Task: estimate the r2SCAN+U result for BaSr11Fe8O24 in C2/m.
Answer: modulus of rigidity (G) 58 GPa and tensile modulus 150 GPa

Q: What does a learned potential, on a structure that the potential relaxed and DFT didn't give for Sc2Sn in Cmcm?
A: The equilibrium volume V0 from ML force field relaxation only (no DFT relaxation) is 22.40 Å³ per atom, the MLIP formation energy (MLIP-relaxed structure, no DFT relaxation) is -0.584 eV atom⁻¹ and the machine-learned force field energy above the hull of competing phases (MLFF-optimised geometry, not optimised by DFT) is 98 meV/atom.

Task: estimate the r2SCAN meta-GGA result for the (010) facet of Zn2(NH2)F3 in P2_1, No. 4.
Answer: surface energy γ 0.38 J m⁻²

Task: estimate the r2SCAN meta-GGA result for the (11-20) facet of Sr7Nb2O12 in R-3, No. 148.
Answer: valence band maximum below the vacuum level 3.61 eV

Task: estimate the PET-MAD corrected by r2SCAN, by classical dynamics result for Cu3SbS3 in P212121 (element: Cu, temperature: 600, vacancies: 0).
Answer: log₁₀ of the 600 K Cu self-diffusivity D* (defect-free lattice, may be an upper limit) -6.20 log₁₀ of cm²/s and log10 partial ionic conductivity of copper at 600 K with no defects introduced (DFT-corrected force-field MD, value or upper bound) -0.91 S/cm

Q: What does r2SCAN meta-GGA give for Mn2ZnN in Cmcm, No. 63?
A: The maximum atomic magnetic moment μ_max is 3.16 μB, the Js is 0.00 T, the spin polarization ratio at the Fermi energy (absolute value) is 0.00 % and the energy of the lowest non-ferromagnetic order relative to the ferromagnetic state is -218 meV per magnetic atom.

Task: estimate the r2SCAN+rVV10 result for CaPbGeO4 in Pnma.
Answer: ΔHf -2.18 eV atom⁻¹

Task: estimate the r2SCAN meta-GGA result for Zn4BeS5 in I-4m2, No. 119 (remark: no self-trapped carrier was found).
Answer: stabilisation energy of the self-trapped hole relative to the delocalised hole 0.00 eV

Q: What does r2SCAN meta-GGA give for Li3PO4 in I-42m, No. 121?
A: The net magnetization is 0.00 μB/atom.

Q: What does RPBE against the same mixture relaxed again give for PrNiRhAs2 in P4/nmm (compare: mixture)?
A: The energy above the competing-phase mixture (RPBE) is -37 meV/atom.

Q: What does HSE06 hybrid DFT give for Cu2RhSiTe4 in I-42m, No. 121?
A: The cell volume per atom is 26.5 Å³ per atom.

Q: What does r2SCAN meta-GGA give for CuPF6 in R-3?
A: The net magnetization is 0.00 μB/atom.

Q: What does r2SCAN meta-GGA give for CoNi3Ge4 in Pm?
A: The cell volume per atom is 13.2 Å³ per atom.

Task: estimate the r2SCAN meta-GGA result for Mn2Co in I4/mmm.
Answer: ΔHf -0.23 eV atom⁻¹

Q: What does r2SCAN meta-GGA give for CoNiAlSi in F-43m, No. 216?
A: The net magnetization is 0.00 μB/atom.

Task: estimate the r2SCANh result for Zn16Sn15O45(SeO3) in R3, No. 146.
Answer: calculated bandgap energy 2.27 eV

Task: estimate the HSE06 hybrid DFT result for AgInZrF8 in C2/c, No. 15.
Answer: ΔHf -2.94 eV atom⁻¹

Q: What does the study of doping limits (r2SCAN, against HSE06's band edges) give for Ag2ZnSiSe4 in I-4, No. 82?
A: The n-type Fermi-level pinning position below the conduction band edge is 0.73 eV, the p-type doping limit above the VBM is 0.24 eV and the max(n-type doping limit below CBM, p-type doping limit above VBM) is 0.73 eV.

Q: What does r2SCAN meta-GGA give for Ba2Mo2O3(O2)F8 in P1, No. 1?
A: The net magnetization is 0.00 μB/atom.

Task: estimate the r2SCAN meta-GGA result for CoRhGe2 in P2_1, No. 4.
Answer: ΔHf -0.23 eV atom⁻¹

Task: estimate the HSE06+D3 result for W3S7Br4 in P2_1/m, No. 11.
Answer: calculated bandgap energy 2.49 eV

Q: What does r2SCAN meta-GGA give for BiInO3 in Pnma?
A: The weighted surface energy γ̄ (Wulff shape) is 0.63 J m⁻², the Wulff area ratio A_{hkl}/A_total for the dominant form is 42 %, the Wulff shape flatness is 1.87, the degree of elongation of the equilibrium particle shape is 1.04, the particle sphericity from the Wulff construction is 0.84 and the energy of formation of a 5 nm nanocrystal is -1.435 eV atom⁻¹.

Q: What does r2SCAN meta-GGA give for Mn2Ru3Si in Immm, No. 71?
A: The maximum atomic magnetic moment μ_max is 3.52 μB, the Js is 0.00 T, the spin polarization ratio at the Fermi energy (absolute value) is 0.00 % and the energy of the lowest non-ferromagnetic order relative to the ferromagnetic state is -24 meV per magnetic atom.

Q: What does r2SCAN+rVV10 give for Cs2K2MgIn2As4 in C2/m, No. 12?
A: The degree of elongation of the equilibrium particle shape is 2.1, the Wulff shape flatness is 1.33, the Wulff area ratio A_{hkl}/A_total for the dominant form is 31 %, the weighted surface energy γ̄ (Wulff shape) is 0.31 J m⁻², the energy of formation of a 5 nm nanocrystal is -0.584 eV atom⁻¹ and the particle sphericity from the Wulff construction is 0.82.